amorphous HfO2 with 6.7 OH per nm², those unreacted O-H bonds that were held in place (5 per cell) around the step O-H* + SiMe3(NMe2) → O-SiMe3* + HNMe2, 1.2 nm² cell | finite-field PBEsol (remark: not checked against measurements; one small patch, and a learned potential made the glass; the product may have lower forms; each bond is taken as a local mode) | total IR absorption intensity of these bonds' stretches in the step's product state (E-field along the surface normal) 375 km/mol
otherwise H-terminated Si(110), those unreacted Si-H bonds that were held in place (7 per cell) around the step SiH2Cl2(g) → SiH2Cl* + Cl* (at two bonded surface atoms (bare Ge and bare Ge)), 1.3 nm² cell | finite-field PBEsol (remark: not checked against measurements; the product may have lower forms; each bond is taken as a local mode) | total IR absorption intensity of these bonds' stretches in the step's product state (E-field along the surface normal) 35 km/mol
otherwise H-covered Ge(110), those unreacted Ge-H bonds that were held in place (9 per cell) around the step SiH3CH3(g) → SiH2CH3* + H* (at two bonded surface atoms (bare Ge and bare Ge)), 1.4 nm² cell | finite-field PBEsol (remark: not checked against measurements; the product may have lower forms; each bond is taken as a local mode) | total IR absorption intensity of these bonds' stretches in the step's product state (E-field along the surface normal) 115 km/mol
α-cristobalite SiO2(101) with 4.9 single silanols per nm², those unreacted O-H bonds that were held in place (4 per cell) around the step O-MoCl4* + BEt3 → O-MoEtCl3* + BEt2Cl (earlier: MoCl5 binds at O-H and loses Cl as HCl), 1.6 nm² cell | finite-field PBEsol (remark: not checked against measurements; the product may have lower forms; each bond is taken as a local mode) | total IR absorption intensity of these bonds' stretches in the step's product state (E-field along the surface normal) 31 km/mol
OH-terminated α-Al2O3(0001) with 15.3 bridging OH nm⁻², those unreacted O-H bonds that were held in place (15 per cell) around the step O-H* + MoCl5 → O-MoCl4* + HCl, 1.4 nm² cell | finite-field PBEsol (remark: not checked against measurements; the product may have lower forms; each bond is taken as a local mode) | total IR absorption intensity of these bonds' stretches in the step's product state (E-field along the surface normal) 124 km/mol